gaseous WMe6⁻, doublet, anion of: hexamethyltungsten; ωB97X-D3(BJ); zero-point vibrational energy 5.807 eV
hexagonal SiC (4H, P6₃mc) with 1.0×10²¹ Al atoms/cm³ occupying 2.08% of the Si positions, periodic array of neutral dopants, site beside 4 C (hexagonal), at the undoped r2SCAN lattice, site symmetry 3m, no spin-orbit coupling; r2SCAN (remark: not checked against measurements; another form is close in energy, and other methods may prefer it); shift of the valence band maximum on doping, referenced to the host atomic cores 0.064 eV; spectral weight retained by the valence band edge 95 %; Al contribution to the valence band maximum 1.3 %; energy shift of the bottom of the conduction band on doping, with the cores of the host atoms lined up 0.059 eV; Bloch character retained by the conduction band edge 100 %; Al-projected weight of the conduction-band edge 0.6 %
dissociation of adsorbed SiCl2N(CH3)2 into SiClN(CH3)2* and Cl* on Si-terminated CoSi2(111); rev-vdW-DF2 (remark: not checked against measurements); reaction energy for separately adsorbed reactants and products 0.33 eV
cubic In2O3, N_O-W_In, charge +2, on the In site with 6 O at 2.13 to 2.23 Å; r2SCAN; net atomic charge from Bader analysis for one O atom 2.1 Å from the center of the defect -1.22 e; O QTAIM charge (single atom, 2.3 Å from the defect centre, lower-valued of 2 site types there) -1.28 e; q_Bader(O) for one atom 2.3 Å from the defect center (higher of 2 distinct values at this distance) -1.21 e; net atomic charge from Bader analysis for one O atom 2.4 Å from the center of the defect -1.21 e; net atomic charge from Bader analysis for one In atom 2.8 Å from the center of the defect 1.92 e; q_Bader(In) averaged over 2 atoms 3.0 Å from the defect center 1.92 e
bare Ir(111) slab, Ru atom (in C5H5Ru; bonded to 5 C, and to 3 Ir of the surface) of the adsorbed product of the step RuCp2 → Ru(C5H5)* + C5H5*, coverage 0.98 per nm²; r2SCAN+rVV10 (remark: the product may have lower forms); min. Ru-C bond distance 2.23 Å; length of the longest ruthenium–carbon bond 2.24 Å; shortest Ru(adsorbate)–Ir(surface) bond length 2.48 Å; distance from Ru to the farthest surface Ir atom bonded to it 2.50 Å; height above the topmost non-hydrogen atom of the adsorbate-free surface 1.9 Å
gas-phase dissociative electron attachment e⁻ + AlCl2(dmp) → AlCl(dmp)⁻ + Cl, dmp: 3-dimethylaminopropyl; PBE0-D3(BJ)//ωB97X-D3(BJ) (remark: not checked against measurements); thermochemical threshold at 0 K 4.66 eV
a free-standing (0001) film of 8 cation layers cut from α (corundum, R-3c) Al2O3, indexed on a 4.8 × 4.8 × 13.0 Å cell, with 1 HF taken up on each face per 20 Å² cell; r2SCAN+rVV10 (remark: not checked against measurements); mean d(cation–F) for 1-coordinate F at the surface 1.64 Å; avg. Bader charge of surface F (1-fold cation-coordinated) -0.85 e; mean bond distance from surface O to its 3 nearest-neighbor cations 1.80 Å; ⟨q_Bader⟩ of surface O_3c -1.65 e; average metal–OH bond length of surface μ_3-OH 1.94 Å; Bader group charge averaged over surface OH species with 3-fold cation coordination -0.86 e
Si-N bond breaking by H2O (aqueous, Si3N4 cluster model SiF3-NHSiH3), 3 further explicit waters, in pure water, associative path; r2SCAN-D4/SMD//B3LYP-D4 (remark: this method missed its lab check); ΔGRC relative to isolated reactants (T = 25 °C) 15.4 kJ mol⁻¹; Gibbs free energy of the first transition state (Si-O bond formation) relative to the separated reactants at 25 °C 23.8 kJ mol⁻¹; ΔG(INT1, adduct) at 25 °C relative to separated reactants -3.3 kJ mol⁻¹; G(INT2, adduct) − G(separated reactants) at 25 °C 2.5 kJ mol⁻¹; ΔG‡ for H transfer via TS3 measured from the separated reactants at 25 °C -0.5 kJ mol⁻¹; relative free energy ΔG of the adduct INT3 at 25 °C with the separated reactants as reference -22.7 kJ mol⁻¹
third transition state in the aqueous cleavage of the B-O bond of B(OH)2-OSi(OH)3 (a cluster model of borosilicate glass) by water (helped by ethylenediamine), 3 further explicit waters, etchant at 1 mol/L, associative path; at this point: B-O breaks; ωB97M-V/SMD//B3LYP-D4; Wiberg bond index of the B–O bond to the leaving group 0.23; intrinsic atomic orbital (IAO) charge on the B center 0.93 e; leaving-oxygen IAO charge -1.01 e
gas-phase reaction Ge(OiPr)4 + NH3 → Ge(NH2)(OiPr)3 + iPrOH; transition-state theory on r2SCAN-D4//PBE0-D3(BJ) (remark: not checked against measurements; the barrier from the reactants' complex may be much higher); log10 of the pseudo-first-order rate coefficient (s⁻¹) at 200 °C under 100 Pa of the co-reactant -5.4; log10 of the pseudo-first-order rate coefficient (s⁻¹) at 300 °C under 100 Pa of the co-reactant -4.1; log10 of the pseudo-first-order rate coefficient (s⁻¹) at 400 °C under 100 Pa of the co-reactant -3.2
gas-phase dissociation HfF(NMe2)⁺ → HfF⁺ + NMe2; ωB97M-V//ωB97X-D3(BJ) (remark: not checked against measurements; spin-contaminated); energy change on dissociation at 0 K 4.38 eV
amorphous GaZnO_x (Ga/Zn = 1/1), O atom (neighbours Ga at 1.86 Å (which has 4 O), Ga at 1.91 Å (3 O), Ga at 1.92 Å (4 O); 3.04 Å from the defect) at an O vacancy (charge +1; the missing O was bonded to 1 Ga and 3 Zn; nearest metals Ga at 1.8 Å, Zn at 2.1 Å, Zn at 2.7 Å, Ga at 2.8 Å and Zn at 3.1 Å); HSE06 on r2SCAN geometries (remark: a learned potential made the glass; this form is never the stable one in HSE06); site-projected s spin magnetisation (PAW sphere) 0.008 electrons; l = 1 projected spin population in the atom's PAW augmentation sphere 0.037 electrons
reaction OH* → H* + O* on Sc/Si-terminated ScSi(010) (axes c < a < b); rev-vdW-DF2 (remark: this method missed its lab check; the program warned about an electronic state); forward activation barrier from the adsorbed reactant 1.21 eV
amorphous SiO2 with 1.4 free OH per nm², etch step (*O)3Si(OH) + HF(g) + H2O(g) → (*O)2SiF(OH) + *OH + H2O(g) (HF breaking the Si-O back bond, with H2O as the proton's relay), at the Si that starts bonded to O at 1.62, O at 1.63, O at 1.65 and O at 1.66 Å, whose 1.66 Å bond breaks, 1.45 nm² cell; r2SCAN+rVV10 (remark: not checked against measurements; one patch of a glass that a learned potential made; one site of one small amorphous model; other bonds change too; the surface is metastable, as it has a lower form); ΔE (separated reactants → separated products) -2.09 eV; energy required to desorb the volatile reaction product 0.70 eV
Si2N2O in Cmc21, vacancy of Si, net spin 0 μB at charge -2 and 1 μB at charge -3, in a metastable form at charge -2; DD-r2SCAN (remark: a lower electronic state was found; one vibration describes it poorly; such barriers missed their lab check, and real ones can be far lower); classical barrier for electron capture at charge state -2 (configuration-coordinate diagram) 0.01 eV; Marcus barrier for electron capture in charge state -2 0.04 eV
the gas-phase reaction InH3 + H2S → InH2(SH) + H2; CCSD(T)//PBE0-D3(BJ) (remark: not checked against measurements); 298 K reaction enthalpy -85.2 kJ mol⁻¹
gas-phase dissociative ionization e⁻ + BEt2Cl → BEt2 + Cl⁺ + 2 e⁻; ωB97M-V//ωB97X-D3(BJ) (remark: not checked against measurements); thermochemical threshold at 0 K 18.43 eV
the gas-phase dissociative electron attachment e⁻ + Ru(C4H6)(CO) → Ru(CO)⁻ + 1,3-C4H6, ligand: butadiene; r2SCAN-D4//ωB97X-D3(BJ) (remark: not checked against measurements); thermochemical threshold at 0 K 1.48 eV
the reaction Ti(N(CH3)2)3(Cp)* + H* → Ti(N(CH3)2)3* + CpH* on Si-terminated C54-TiSi2(111); harmonic transition-state theory on optB88-vdW//rev-vdW-DF2 (remark: the same calculation in rev-vdW-DF2 missed its lab check on barriers; the saddle is only one stage's, and another may be higher; DFT didn't follow the whole path); lg(kf/s⁻¹) at 200 °C, site-normalised, unit coverages -5.1; lg(kf/s⁻¹) at 300 °C, site-normalised, unit coverages -1.7; lg(kf/s⁻¹) at 400 °C, site-normalised, unit coverages 0.8; log10 of the reverse rate coefficient in s⁻¹ per surface site at 300 °C, for unit coverages of the reacting species -0.5
OH-covered m-HfO2(-111) (terminal hydroxyls: 2.3 nm⁻², bridging hydroxyls: 2.3 nm⁻²), reaction O-H* + MoO2Cl2 → O-MoO2Cl* + HCl, 1.31 nm² cell, gas at 10 Pa; transition-state theory on optB88-vdW//r2SCAN+rVV10 (remark: r2SCAN+rVV10 missed its lab check on sticking probabilities; a lower path may exist; with estimated vibrations); Arrhenius activation energy at 250 °C, relative to the adsorbed state 0.45 eV; log10 of the forward rate constant from the adsorbed state (s⁻¹) at 250 °C 9.8; log10 of the back-reaction rate constant in s⁻¹ at 250 °C 8.6; log10 of the reaction probability per impingement at T = 250 °C 0.0
HF/m-ZrO2(-111) at a coverage of 6.8 HF per nm², starting from the clean surface, 1.33 nm² cell; r2SCAN+rVV10 (remark: a rebuilt layer, which a real surface needn't reach); total number of ruptured back bonds in the cell 6
WO3 in P21/c, C on O's site, on the 4e site with 2 W neighbours at a mean 1.97 Å; r2SCAN with HSE06 band edges (remark: not converged with the cell's size; a lower state may be missing; an unsure finite-size correction; the host's gap is unsure; the carriers probably lie mostly on the host's atoms); transition level (6+/5+) above Ev 2.52 eV; transition level (6+/5+) below Ec 0.58 eV
Ru(0001) (clean surface), reaction Ru(EtCp)2 → C14H17Ru* + H* (by C-H scission; Ru(EtCp)2 = bis(ethylcyclopentadienyl)ruthenium) at a full inhibitor layer of butylamine (bound by BuNH2 → C4H10N* + ½ H2; 2.5 per nm²), 1.57 nm² cell, gas at 10 Pa; transition-state theory on rev-vdW-DF2//r2SCAN+rVV10 (remark: not checked against measurements; an unconfirmed saddle; assumes that the H is carried off; with estimated vibrations); log10(r_net / s⁻¹) per site at 150 °C, competing reactions neglected -3.2; log10(r_net / s⁻¹) per site at 250 °C, competing reactions neglected -2.9; log10(r_net / s⁻¹) per site at 350 °C, competing reactions neglected -2.6
gas-phase reaction In(OtBu) → In + OtBu; a collision-limit estimate on PBE0-D3(BJ) (remark: not checked against measurements; spin-orbit coupling is treated only roughly); common logarithm of an upper bound on the high-pressure-limit rate constant in s⁻¹ at 200 °C -20.0; common logarithm of an upper bound on the high-pressure-limit rate constant in s⁻¹ at 300 °C -13.7; common logarithm of an upper bound on the high-pressure-limit rate constant in s⁻¹ at 400 °C -9.2